Simulation summary

Task: estimate the HSE result for tetragonal sodium silver titanium sulfide Na$_2$Ag$_2$TiS$_4$ [I$\bar{4}$2m].
Answer: calculated E$_{gap}$ 2.7 eV

Task: estimate the r²SCAN result for monoclinic Ca-Ir-Cu compound Ca$_2$IrCu$_2$ [C2/c].
Answer: calculated E$_{gap}$ 0.0 eV

Task: estimate the HSE result for Li2BaSrAsP [P3m1].
Answer: calculated E$_{gap}$ 1.6 eV

Q: What does HSE give for monoclinic vanadium nickel phosphide VNi$_4$P$_{16}$ [C2/c]?
A: The calculated E$_{gap}$ is 0.0 eV.

Q: What does HSE give for monoclinic sodium neodymium thulium telluride Na$_3$Nd$_2$TmTe$_6$ [C2/m] (remark: 4f levels left out)?
A: The calculated E$_{gap}$ is 1.7 eV.

Q: What does GW (G₀W₀@r²SCAN) give for monoclinic HgC$_4$N$_2$H$_4$Cl$_2$ [C2/m]?
A: The calculated E$_{gap}$ is 4.6 eV.

Task: estimate the HSE result for tetragonal thallium mercury chloride Tl$_3$Hg$_2$Cl$_7$ [I4/mmm].
Answer: calculated E$_{gap}$ 1.6 eV

Q: What does r²SCAN+rVV10 give for monoclinic Tl$_2$SbI$_5$ [C2/m]?
A: The calculated E$_{gap}$ is 0.4 eV.

Q: What does HSE give for monoclinic FeSCl$_7$ [P2$_1$/c]?
A: The calculated E$_{gap}$ is 3.6 eV.

Q: What does r²SCAN give for tetragonal magnesium hafnium palladium antimonide MgHfPd$_2$Sb$_2$ [I$\bar{4}$2d]?
A: The calculated E$_{gap}$ is 0.3 eV.

Task: estimate the HSE result for triclinic C$_{12}$H$_{15}$ClN$_4$O$_7$ [P$\bar{1}$].
Answer: calculated E$_{gap}$ 2.3 eV

Q: What does HSE give for orthorhombic indium iridium oxide In$_2$IrO$_6$ [Pnnm]?
A: The calculated E$_{gap}$ is 1.7 eV.